- O vacancy decorated with NH near the interface of amorphous HfO2 on amorphous InGa3Zn2O8, distance from interface 1 into the amorphous InGa3Zn2O8: 0.7 Å: r2SCAN (remark: one site in one model; the passivant doesn't stay bonded at the defect; the defect moves or rebonds away from this site; this method missed its lab check) O-H bond length, charge state +6 0.986 Å, harmonic O-H stretch wavenumber, charge state +6 3365 1/cm, O-H stretch wavenumber with anharmonic correction, charge +6 3123 1/cm, O-D stretch frequency in the harmonic approximation, charge state +6 2450 1/cm, anharmonic O-deuterium stretching vibrational frequency in the +6 charge state 2321 1/cm
- Mg on Ga's site with added H near the interface of Al2O3 on GaN(0001), Ga-face GaN(0001)/Al2O3, interface no. 1, 0.6 Å on the GaN side: r2SCAN (remark: one site in one model; this method missed its lab check) O-H bond length, charge state 0 0.973 Å, harmonic O-H stretch wavenumber, charge state 0 3639 1/cm, O-H stretch wavenumber with anharmonic correction, charge 0 3459 1/cm, O-D stretch frequency in the harmonic approximation, charge state 0 2649 1/cm, anharmonic O-deuterium stretching vibrational frequency in the 0 charge state 2553 1/cm